Simulation summary

With r²SCAN, we obtain for Er-doped wurtzite GaN with Er on 8.33% of cation sites (0 GPa, Ga44Er4N48 quasirandom supercell, single configuration, one polar domain) (remark: the same calculation in r2SCAN+rVV10 missed its lab check) a d33 piezoelectric coefficient of 4.3 pm/V, a d31 piezoelectric coefficient of -2.0 pm/V, a d15 piezoelectric coefficient of -3.2 pm/V and a d33,f of a substrate-clamped film along the c axis of 3.03 pm/V.